Ta$_2$Te$_3$ (space group #12), structure optimized with r2SCAN, axes chosen so that a > c > b | LAK + Boltzmann transport with a constant mean free path (remark: not checked against measurements; without dispersion, so weakly bound layers or chains may lie too far apart) | orbital magnetoresistance with the field perpendicular to the current (three-axis average, field × mean free path = 100 T nm): 1.5 % | orbital magnetoresistance with the field perpendicular to the current (three-axis average, field × mean free path = 1000 T nm): 51 % | longitudinal orbital MR ratio [ρ(B) − ρ(0)]/ρ(0) at Bℓ = 100 T nm, three-axis mean: 0.70 % | longitudinal orbital MR ratio [ρ(B) − ρ(0)]/ρ(0) at Bℓ = 1000 T nm, three-axis mean: 20 %
LaCo$_2$B$_2$ (space group #139), r2SCAN-relaxed structure | LAK + Boltzmann transport with a constant mean free path (remark: not checked against measurements) | orbital magnetoresistance with the field perpendicular to the current (three-axis average, field × mean free path = 100 T nm): 0.73 % | orbital magnetoresistance with the field perpendicular to the current (three-axis average, field × mean free path = 1000 T nm): 19 % | longitudinal orbital MR ratio [ρ(B) − ρ(0)]/ρ(0) at Bℓ = 100 T nm, three-axis mean: 0.35 % | longitudinal orbital MR ratio [ρ(B) − ρ(0)]/ρ(0) at Bℓ = 1000 T nm, three-axis mean: 9.6 %
W$_5$Si$_3$ (space group #140), r2SCAN-relaxed structure | HSE06 + Boltzmann transport with a constant mean free path (remark: not checked against measurements) | orbital magnetoresistance with the field perpendicular to the current (three-axis average, field × mean free path = 100 T nm): 1.8 % | orbital magnetoresistance with the field perpendicular to the current (three-axis average, field × mean free path = 1000 T nm): 49 % | longitudinal orbital MR ratio [ρ(B) − ρ(0)]/ρ(0) at Bℓ = 100 T nm, three-axis mean: 0.65 % | longitudinal orbital MR ratio [ρ(B) − ρ(0)]/ρ(0) at Bℓ = 1000 T nm, three-axis mean: 11 %
CuAu-type NbIr, r2SCAN-relaxed structure | HSE06 + Boltzmann transport with a constant mean free path (remark: not checked against measurements; the lattice has imaginary phonons at 295 K in one or more functionals) | orbital magnetoresistance with the field perpendicular to the current (three-axis average, field × mean free path = 100 T nm): 0.40 % | orbital magnetoresistance with the field perpendicular to the current (three-axis average, field × mean free path = 1000 T nm): 12 % | longitudinal orbital MR ratio [ρ(B) − ρ(0)]/ρ(0) at Bℓ = 100 T nm, three-axis mean: 0.14 % | longitudinal orbital MR ratio [ρ(B) − ρ(0)]/ρ(0) at Bℓ = 1000 T nm, three-axis mean: 5.6 %
Zr5CuBi3 (space group P63/mcm), r2SCAN structure | r2SCAN + Boltzmann transport with a constant mean free path (remark: not checked against measurements) | orbital magnetoresistance with the field perpendicular to the current (three-axis average, field × mean free path = 100 T nm): 3.1 % | orbital magnetoresistance with the field perpendicular to the current (three-axis average, field × mean free path = 1000 T nm): 59 % | longitudinal orbital MR ratio [ρ(B) − ρ(0)]/ρ(0) at Bℓ = 100 T nm, three-axis mean: 1.5 % | longitudinal orbital MR ratio [ρ(B) − ρ(0)]/ρ(0) at Bℓ = 1000 T nm, three-axis mean: 20 %
Mo$_3$Pd$_2$N (space group #213), r2SCAN-relaxed structure | r2SCAN + Boltzmann transport with a constant mean free path (remark: not checked against measurements) | orbital magnetoresistance with the field perpendicular to the current (three-axis average, field × mean free path = 100 T nm): 3.7 % | orbital magnetoresistance with the field perpendicular to the current (three-axis average, field × mean free path = 1000 T nm): 89 % | longitudinal orbital MR ratio [ρ(B) − ρ(0)]/ρ(0) at Bℓ = 100 T nm, three-axis mean: 2.3 % | longitudinal orbital MR ratio [ρ(B) − ρ(0)]/ρ(0) at Bℓ = 1000 T nm, three-axis mean: 28 %
NaCu4Sb2 (space group R-3m), r2SCAN structure | HSE06 + Boltzmann transport with a constant mean free path (remark: not checked against measurements) | orbital magnetoresistance with the field perpendicular to the current (three-axis average, field × mean free path = 100 T nm): 1.4 % | orbital magnetoresistance with the field perpendicular to the current (three-axis average, field × mean free path = 1000 T nm): 46 % | longitudinal orbital MR ratio [ρ(B) − ρ(0)]/ρ(0) at Bℓ = 100 T nm, three-axis mean: 1.3 % | longitudinal orbital MR ratio [ρ(B) − ρ(0)]/ρ(0) at Bℓ = 1000 T nm, three-axis mean: 26 %
B2 YMg (space group Pm-3m), r2SCAN structure | r2SCAN with spin–orbit coupling + Boltzmann transport with a constant mean free path (remark: not checked against measurements) | orbital magnetoresistance with the field perpendicular to the current (three-axis average, field × mean free path = 100 T nm): 0.70 % | orbital magnetoresistance with the field perpendicular to the current (three-axis average, field × mean free path = 1000 T nm): 14 % | longitudinal orbital MR ratio [ρ(B) − ρ(0)]/ρ(0) at Bℓ = 100 T nm, three-axis mean: 0.34 % | longitudinal orbital MR ratio [ρ(B) − ρ(0)]/ρ(0) at Bℓ = 1000 T nm, three-axis mean: 7.2 %